Computed values

Sn2CuAg5 [Pmm2], -1.2% axial strain in the [100] direction
functional: PBE
calculated band gap: 0.00 eV

CaSrNCl [R3m], (0001)-plane biaxial strain: +1.2%
functional: PBE
remark: without LO-TO splitting
maximum zone-center phonon frequency (no LO-TO splitting): 386 1/cm